Simulation summary

Q: What does HSE06@PBE give for monoclinic ZrSi2N4 in Cc, #9?
A: The calculated smallest direct gap is 3.260 eV.

Q: What does PBE0@PBE give for monoclinic ordered Al0.5In0.5N in P2/m, #10 (P2/m order with 67% unlike pairs)?
A: The calculated smallest direct gap is 3.704 eV.
In experiments on Al0.5In0.5N (alloy, wurtzite, P63mc), the optical gap is 2.56 eV (film, sputtered on sapphire, degenerate n-type 10^20-10^21 cm-3, Burstein-Moss shifted).

Task: estimate the PBE+D3(BJ) result for Cs2NaAlCl6 in Fm-3m (-2% biaxial strain in the (001) plane).
Answer: calculated smallest direct gap 4.145 eV

Q: What does r2SCAN+rVV10 give for tetragonal BAlP2 in P-4m2, #115 (+4.5% shear strain between [110] and [001])?
A: The calculated smallest direct gap is 0.890 eV.

Task: estimate the PBE0@PBE result for trigonal SnC in P3m1, #156 (at 4.5 GPa).
Answer: calculated smallest direct gap 2.207 eV

Q: What does HSE06 give for monoclinic Sc2InN3 in C2/m, #12 (+5.4% shear strain between [010] and [001])?
A: The calculated smallest direct gap is 2.908 eV.

Task: estimate the LDA result for monoclinic Ga2AlBAs4 in Pm, #6 (at 1.5 GPa).
Answer: calculated smallest direct gap 0.594 eV

Task: estimate the PBEsol result for rhombohedral ordered Cd0.4Zn0.6S0.6Se0.4 in R3m, #160 (on the lattice of Mg2Zn3S3Se2).
Answer: calculated smallest direct gap 0.849 eV